Calculated properties

r²SCAN+rVV10 run on substrate-free ZrO₂ film 4 cation layers thick, cut parallel to the (001) plane of the tetragonal P42/nmc crystal, indices for (a, b, c) = (3.6, 3.6, 5.2) Å, 2 H₂O(ads) per 26 Å² on each side (remark: not checked against measurements; it may have no barrier to the lower form; only metastable) finished: average metal–H₂O bond length of surface μ_2-H₂O = 2.50 Å, average net charge from Bader analysis of surface H₂O attached to 2 metal centers = -0.01 e